Simulation summary

DFT (r2SCAN) run on amorphous InGaZnO4 (cooled at 3 K/ps), In atom (bonded to 5 O; to 6 O without the defect; 3.98 Å from the defect) at an O vacancy holding one H (charge +1; as H on metal; the missing O was bonded to 2 Ga and 1 Zn; nearest metals Ga at 1.8 Å, Ga at 2.0 Å, Zn at 2.7 Å, Zn at 2.9 Å and Zn at 3.2 Å) (remark: such values missed their lab check, which had only other elements; a learned potential made the glass) finished: ¹¹⁵In nuclear quadrupole coupling constant (C_Q) = -412 MHz, electric field gradient asymmetry parameter = 0.23